rVV10 predicts that MnFe2Ga (I4/mmm, tetragonal) has a net magnetization of 0.00 Bohr magnetons per atom.
PET-OMAD-S (machine-learned potential) gives MgZnTe2 (P-4m2, tetragonal) ((110) biaxial strain, ε = +2.4%) an E_strained − E_unstrained of 4.918 meV/atom and an average of the two in-plane principal stresses (tension taken as positive) of 1.036 GPa.
rVV10 predicts that Pb4C3Ge (P3m1, trigonal) has a ΔH_f of 1.23 eV atom⁻¹.
DFT (PBEsol) gives Ba2ZnTeO6 (Fm-3m, cubic) a ΔH_f of -2.08 eV atom⁻¹.